Simulation summary

Crystal	Symmetry	System	Functional	Remark	Result
sapphire (aluminium oxide)	-	interstitial Cu atom adjacent to a N atom occupying an O lattice site, charge +2, spin 1, about C1 symmetry, nucleus: Al with 5 O at 1.81 to 2.03 Å, 1 N at 1.95 Å and 1 Cu at 2.26 Å, 2.26 Å from the atom with the most spin	PBEsol on HSE06 geometries	the isotropic part lacks core polarization	²⁷Al isotropic hyperfine coupling constant -4.63 MHz; ²⁷Al dipolar hyperfine coupling b (A$_{∥}$ = a$_{iso}$ + 2b) 0.85 MHz
second intermediate in the aqueous cleavage of the Si-Si bond of SiF3-SiH3 (a cluster model of silicon) by HF2⁻ with NH4⁺	-	3 further explicit waters, etchant at 1 mol/L, its parts already together, associative path; at this point: adduct	B3LYP-D4/C-PCM	-	interatomic distance r(Si-Si) for the bond to the departing group 2.384 Å
conversion of surface-bound cyclo[CH$_{2}$CHCHCHCHCHCHCH] to cyclo[CCHCH$_{2}$CHCHCHCHCH] by O adatoms, with OH* as co-product, on Rh(100)	-	-	harmonic transition-state theory on r²SCAN+rVV10//rev-vdW-DF2	the same calculation in rev-vdW-DF2 missed its lab check on barriers	log₁₀(k$_{1}$/s⁻¹), forward step, per site with θ = 1 for each adsorbed reactant, T = 200 °C 2.0; log₁₀(k$_{1}$/s⁻¹), forward step, per site with θ = 1 for each adsorbed reactant, T = 300 °C 3.8; log₁₀(k$_{1}$/s⁻¹), forward step, per site with θ = 1 for each adsorbed reactant, T = 400 °C 5.1; lg(k$_{rev}$/s⁻¹) at 300 °C, site-normalised, unit coverages 5.3
Ru at the Σ9 (114)[1-10] symmetric tilt grain boundary in fcc Cu	-	one solute atom per 1.08 nm²	RPBE	only its sign in r2SCAN was checked against measurements	Rice-Wang ΔW$_{sep}$ per solute, most favorable free-surface site on either side of the fracture (< 0 embrittling) 0.40 eV
reaction Hf(N(CH3)2)2CpN* + H* → Hf(N(CH3)2)CpN* + HN(CH3)2* on Hf/N-terminated HfN(100)	-	-	r²SCAN+rVV10//rev-vdW-DF2	the same calculation in rev-vdW-DF2 missed its lab check; a much lower path may exist	activation barrier from reactants adsorbed at infinite separation 2.23 eV
CO adsorbed on Si/Ti-terminated Ti$_{5}$Si$_{3}$(0001)	-	1.44 nm² cell	optB88-vdW//rev-vdW-DF2	not checked against measurements	mean energy of adsorption per adsorbed species at 2.8 nm⁻² (more negative = stronger binding, zero = unbound) -2.14 eV; mean energy of adsorption per adsorbed species at 4.2 nm⁻² (more negative = stronger binding, zero = unbound) -1.80 eV
bilayer PtS$_{2}$ in antiparallel alignment as it slides from the AbC AcB to the AbC BaC configuration	-	at -4% biaxial strain, sites lettered from the bottom, anions in capitals	rev-vdW-DF2	not checked against measurements; this method probably binds layers somewhat too strongly	interlayer binding energy per unit area 19.79 meV/Å²; sliding energy barrier 18.87 meV per unit cell; energy barrier per unit area for interlayer sliding 1.880 meV/Å²
NiAl	Pm-3m	randomly placed Ge atoms on Al sites, 6.1 per 100 lattice sites, or 12% of the Al sites	GGA-PBEsol	-	d$_{min}$(Ge–Ge) 2.95 Å; minimum interatomic distance r$_{min}$ for Ge-Al pairs 2.82 Å; minimum interatomic distance r$_{min}$ for Ge-Ni pairs 2.40 Å; d$_{min}$(Al–Al) 2.81 Å; minimum interatomic distance r$_{min}$ for Al-Ni pairs 2.44 Å; d$_{min}$(Ni–Ni) 2.65 Å